Ru substituting for Ni at the (111) twin boundary in MnP-type NiSi, 0.88 solute atoms per nm²
functional: r2SCAN + Landauer transport
remark: this method missed its lab check on pure metals' clean boundaries; may not be converged
change in specific resistance relative to the clean grain boundary: 0.060 fΩ m²
area-specific resistance: 1.61 fΩ m²
mean electron reflection probability: 49.7 %
areal Landauer conductance: 0.3079 ×10¹⁵ S/m²

P-doped Σ7 (0001) twist grain boundary of hcp Ru, replacing Ru, 2.26 solute atoms per nm²
functional: LAK + Landauer transport
remark: the same calculation in r2SCAN missed its lab check on pure metals' clean boundaries; may not be converged
change in specific resistance relative to the clean grain boundary: 0.019 fΩ m²
area-specific resistance: 0.653 fΩ m²
mean electron reflection probability: 52.5 %
areal Landauer conductance: 0.8045 ×10¹⁵ S/m²

Mo substituting for Al at the Σ3 (112)[1-10] symmetric tilt grain boundary in L12 Al3Sc, 0.61 solute atoms per nm²
functional: LAK + Landauer transport
remark: the same calculation in r2SCAN missed its lab check on pure metals' clean boundaries; may not be converged
change in specific resistance relative to the clean grain boundary: -0.020 fΩ m²
area-specific resistance: 1.75 fΩ m²
mean electron reflection probability: 49.6 %
areal Landauer conductance: 0.2830 ×10¹⁵ S/m²

Sn at the Σ7 (321)[-111] symmetric tilt grain boundary in fcc Ir, substituting for Ir, 1.21 solute atoms per nm²
functional: r2SCAN + Landauer transport
remark: this method missed its lab check on pure metals' clean boundaries; may not be converged
change in specific resistance relative to the clean grain boundary: 0.003 fΩ m²
area-specific resistance: 0.758 fΩ m²
mean electron reflection probability: 60.3 %
areal Landauer conductance: 0.7951 ×10¹⁵ S/m²

Sn at the Σ3 (112)[1-10] symmetric tilt grain boundary in fcc Rh, substituting for Rh, 2.83 solute atoms per nm²
functional: LAK + Landauer transport
remark: the same calculation in r2SCAN missed its lab check on pure metals' clean boundaries; may not be converged
change in specific resistance relative to the clean grain boundary: 0.135 fΩ m²
area-specific resistance: 0.482 fΩ m²
mean electron reflection probability: 52.9 %
areal Landauer conductance: 1.098 ×10¹⁵ S/m²

fcc Al Σ5 (210)[001] symmetric tilt grain boundary with O segregant, interstitial dopant, areal concentration 2.8×10¹⁸ m⁻²
functional: PBEsol + Landauer transport
remark: the same calculation in r2SCAN missed its lab check on pure metals' clean boundaries; may not be converged
change in specific resistance relative to the clean grain boundary: 0.14 fΩ m²
area-specific resistance: 0.526 fΩ m²
mean electron reflection probability: 44.0 %
areal Landauer conductance: 0.8360 ×10¹⁵ S/m²

substitutional Ti on Al sites at the Σ3 (111)[1-10] STGB in CsCl-structured RuAl, solute coverage 1.62 atoms/nm²
functional: PBEsol + Landauer transport
remark: the same calculation in r2SCAN missed its lab check on pure metals' clean boundaries; the solute hardly binds there; the solute's site lies off the boundary plane; may not be converged
change in specific resistance relative to the clean grain boundary: -0.010 fΩ m²
area-specific resistance: 1.49 fΩ m²
mean electron reflection probability: 67.4 %
areal Landauer conductance: 0.4518 ×10¹⁵ S/m²

Sn solute at the Σ5 (310)[001] STGB in bcc W, replacing W, 3.15 solute atoms per nm²
functional: PBEsol+SOC + Landauer transport
remark: the same calculation in r2SCAN missed its lab check on pure metals' clean boundaries; may not be converged
change in specific resistance relative to the clean grain boundary: 0.59 fΩ m²
area-specific resistance: 1.83 fΩ m²
mean electron reflection probability: 59.7 %
areal Landauer conductance: 0.3254 ×10¹⁵ S/m²

Mo replacing Cu at the (211) twin in θ-phase CuAl<sub>2</sub>, solute coverage 2.71 atoms/nm²
functional: LAK + Landauer transport
remark: the same calculation in r2SCAN missed its lab check on pure metals' clean boundaries; may include another fault beside the boundary; may not be converged
change in specific resistance relative to the clean grain boundary: 0.275 fΩ m²
area-specific resistance: 1.22 fΩ m²
mean electron reflection probability: 53.3 %
areal Landauer conductance: 0.4357 ×10¹⁵ S/m²

Ta at the [1-10] Σ19 (331) symmetric tilt GB in fcc Cu, replacing Cu, 0.9 solute atoms per nm²
functional: LAK + Landauer transport
remark: the same calculation in r2SCAN missed its lab check on pure metals' clean boundaries; may not be converged
change in specific resistance relative to the clean grain boundary: 0.193 fΩ m²
area-specific resistance: 0.456 fΩ m²
mean electron reflection probability: 34.5 %
areal Landauer conductance: 0.7553 ×10¹⁵ S/m²

NiAl (CsCl-type) Σ9[1-10](221) STGB with Ta on Ni sites, solute coverage 4.06 atoms/nm²
functional: r2SCAN + Landauer transport
remark: this method missed its lab check on pure metals' clean boundaries; a lower structure may exist; may not be converged
change in specific resistance relative to the clean grain boundary: 0.080 fΩ m²
area-specific resistance: 1.20 fΩ m²
mean electron reflection probability: 55.9 %
areal Landauer conductance: 0.4675 ×10¹⁵ S/m²

Ti replacing Co at the Σ = 3 (112)[1-10] symmetrical tilt grain boundary in C1 (fluorite) CoSi<sub>2</sub>, solute coverage 2.89 atoms/nm²
functional: LAK + Landauer transport
remark: the same calculation in r2SCAN missed its lab check on pure metals' clean boundaries; may not be converged
change in specific resistance relative to the clean grain boundary: 0.18 fΩ m²
area-specific resistance: 1.98 fΩ m²
mean electron reflection probability: 61.5 %
areal Landauer conductance: 0.3104 ×10¹⁵ S/m²